Computed values

triclinic Ca3AlTi2Si3O14F (P-1, No. 2) / r2SCAN shifted to the HSE06 gap / photon energy hν at the 1 per micron onset of direct absorption: 4.87 eV / calculated onset energy in excess of the band gap Eg: 0.07 eV / photon energy hν at the 10 per micron onset of direct absorption: 5.06 eV / optical absorption coefficient for vertical transitions at a wavelength of 589 nm: 0.00 per μm / ideal PCE at 0.5 μm absorber thickness (direct transitions only): 0.0 %
tetragonal La2RhIr3Si4 (P-4m2, No. 115) / r2SCAN meta-GGA / mean net atomic charge of La from Bader analysis: 1.61 e / mean net atomic charge of Rh from Bader analysis: -0.79 e / mean net atomic charge of Ir from Bader analysis: -1.79 e / mean net atomic charge of Si from Bader analysis: 0.74 e